[r²SCAN with HSE06 band edges] Cu3PS4 (Pmn21), F on S's site, site 4b at 0.24 0.67 0.62, in the growth that favours it most: ΔE_f(q = -1) with the Fermi energy at the VBM = 2.52 eV